Calculated properties

## MgGa₂H₂F₆ (P3̄m1)
r2SCAN+rVV10 results
energy per unit area required to peel a layer from the bulk: 10.5 meV/Å^2
energy of exfoliation: 26 meV per atom
ionization potential (IP) of the isolated layer: 8.50 eV
electron affinity (EA) of a single layer: 1.26 eV
layer thickness z_max − z_min from atomic coordinates: 6.97 angstrom

## Sb₃AsTe₆ (P2₁/m)
r2SCAN+rVV10 results
energy per unit area required to peel a layer from the bulk: 31.2 meV/Å^2
energy of exfoliation: 86 meV per atom
ionization potential (IP) of the isolated layer: 4.57 eV

## PbReO4F (C2/m)
r2SCAN+rVV10 results
energy per unit area required to peel a layer from the bulk: 16.3 meV/Å^2
energy of exfoliation: 71 meV per atom
exfoliation energy without layer relaxation: 22.7 meV/Å^2

## ScTiTe4 (P2/m)
r2SCAN+rVV10 results
energy per unit area required to peel a layer from the bulk: 23.3 meV/Å^2
energy of exfoliation: 102 meV per atom
monolayer DOS at E_F: 0.26 per eV per atom
monolayer work function: 5.63 eV
layer thickness z_max − z_min from atomic coordinates: 3.59 angstrom

## indium tin selenide (InSnSe) (P3̄m1)
r2SCAN+rVV10 results
energy per unit area required to peel a layer from the bulk: 16.4 meV/Å^2
energy of exfoliation: 43 meV per atom
exfoliation energy from a more stable stacking: 16.8 meV/Å^2
monolayer DOS at E_F: 0.09 per eV per atom
energy overlap between the valence and conduction bands of a single layer: 0.17 eV

## As₂P (C2/m)
r2SCAN+rVV10 results
energy per unit area required to peel a layer from the bulk: 15.7 meV/Å^2
energy of exfoliation: 67 meV per atom
exfoliation energy from a more stable stacking: 19.5 meV/Å^2
ionization potential (IP) of the isolated layer: 5.46 eV
electron affinity (EA) of a single layer: 3.98 eV

## Ce2OSBr2 (Pmc21)
r2SCAN+rVV10 results
energy per unit area required to peel a layer from the bulk: 13.8 meV/Å^2
energy of exfoliation: 34 meV per atom
ionization potential (IP) of the isolated layer: 5.13 eV
electron affinity (EA) of a single layer: 4.75 eV

## molybdenum selenide (MoSe₂) (P6₃/mmc)
r2SCAN+rVV10 results
energy per unit area required to peel a layer from the bulk: 20.6 meV/Å^2
energy of exfoliation: 65 meV per atom
exfoliation energy from a more stable stacking: 22.7 meV/Å^2
ionization potential (IP) of the isolated layer: 5.58 eV
electron affinity (EA) of a single layer: 4.01 eV